DFT results

LuInTa2O8 in #3 / DFT (PBEsol) (remark: doubtful) / direction-averaged hole mass mh (harmonic mean): 1.561 m0
(010) CuAu surface in #12, 9.6 Å thick film / EAM (force field) / surface energy: 1.46 J m⁻²
WMo2 in Cmmm, (010) surface, 13.3 Å film / DFT (PBEsol) / N(E) within ~0.2 eV of EF: 0.699 states/eV per atom
(110) Li2ClF surface in #123, 9.5 Å thick film / DFT (PBE) (remark: doubtful: the cells may differ in a second way, such as a distortion that only some of them made, so their differences needn't come from the stated change) / CBM depth below vacuum: 1.35 eV
InSbTe3, sheet / DFT (PBEsol) (remark: doubtful) / ionization potential: 5.19 eV
(010) GeSc2SeTe3 surface in #44, 8.6 Å thick film / MACE-MPA-0 (machine-learned potential) / surface energy: 0.24 J m⁻²
NaLi3Nb4O12 in #146 / rSCAN (remark: doubtful: it includes the strain energy of another functional's geometry) / E_f: -2.84 eV atom⁻¹
Sc2Ge2Te5 in P-3m1, neutral Te-on-Ge antisite, 36-atom cell / rev-vdW-DF2 (remark: doubtful: the moment doesn't fit the electron count, so bands are partly filled on this k-mesh) / theoretical ε(lowest unoccupied) − ε(highest occupied): 0.000 eV
Al3P2As in #156, point defect Ge_As, 1 out of 4 / PET-OMat-S (machine-learned potential) / substitutional energy: 1.78 eV
TaW2MoN4 in #164, substitutional vanadium impurity at the Ta site, 1 out of 4 / DFT (r2SCAN) / length of lattice vector a: 2.851 Å / cell length c: 11.52 Å / average bond length at the dopant site (6 nearest neighbors): 2.155 Å / per-atom volume change ΔV/V0: -1.128 %
(11-20) GaAlAsSb surface in #156, 6.3 Å thick film / SevenNet-l3i5 (machine-learned potential) / surface energy: 0.44 J m⁻²
ZnSiO3 in Imm2, neutral Zn-on-Si antisite (site 2 of 2), 30-atom cell, from the pure elements / DFT (PBEsol) / formation energy E_f: 7.26 eV